DFT results

cubic ZnPdRhAl (F$\bar{4}$3m, no. 216) was studied in PET-OMAD-S (machine-learned potential), where its incompressibility equals 174 GPa. orthorhombic CuW$_2$ (Fmmm, no. 69) was studied in PET-OMAD-S (machine-learned potential), where its incompressibility equals 242 GPa. Within MACE-MPA-0 (machine-learned potential), tetragonal Pt$_3$Zr$_2$Ca (P4/mmm, no. 123) is found to have an incompressibility of 105 GPa. monoclinic TiZrCa$_2$O$_6$ (C2/m, no. 12) was studied in rigid-ion Morse (force field), where its incompressibility equals 184 GPa. Within PET-MAD-S 1.6 (machine-learned potential), monoclinic Ga$_2$Fr$_2$As$_2$O (C2/m, no. 12) is found to have an incompressibility of 27 GPa. tetragonal Pd$_4$W (I4/m, no. 87) was studied in MACE-MPA-0 (machine-learned potential), where its incompressibility equals 213 GPa. Within PET-OMat-S (machine-learned potential), cubic MgAgAuY (F$\bar{4}$3m, no. 216) is found to have an incompressibility of 71 GPa. monoclinic RuMnP$_4$ (P2/m, no. 10) was studied in DFT-r2SCAN (remark: doubtful), where its incompressibility equals 139 GPa. monoclinic AgAsCO (P2$_1$/m, no. 11) was studied in rVV10, where its incompressibility equals 14 GPa. Within SevenNet-0 (machine-learned potential), Au3Mn2 (I4/mmm) (remark: not the ground state) is found to have an incompressibility of 112 GPa. orthorhombic SnZnMgO$_4$ (Imma, no. 74) was studied in DFT-PBEsol, where its incompressibility equals 147 GPa. RbPbTlBr6 (P312) was studied in DFT-PBEsol, where its incompressibility equals 10 GPa.